[r2SCAN+rVV10//rev-vdW-DF2] decomposition of adsorbed MoO(acac) to adsorbed Mo(acac) and an adsorbed O atom on Mo(321), acac: acetylacetonate (remark: this method puts whole depositions too far uphill): energy of reaction with all species adsorbed separately = 0.40 eV
[rev-vdW-DF2//r2SCAN+rVV10] clean Si(001)-(2×1) surface, reaction BH3(g) → BH2* + H* (dissociative adsorption; BH2 goes to the As atom and H to the Si atom) at the two atoms of one dimer (bare Si and bare As), 2.36 nm² simulation cell (remark: not checked against measurements; other bonds change too): reaction energy with the separated reactants as the zero of energy, to the product = -1.59 eV
[optB88-vdW//rev-vdW-DF2] surface reaction cyclo[CCCCHCHCH](a) → CCHCHCHCC(a) on the Ir(111) facet (remark: not checked against measurements): energy of reaction with all species adsorbed separately = -0.70 eV
[rev-vdW-DF2] the reaction Ti(N(CH3)2)(Cp)* → Ti(N(CH3)2)* + (Cp)* on N/Ti-terminated TiN(100) (remark: this method puts whole depositions too far uphill): energy of reaction with all species adsorbed separately = 2.09 eV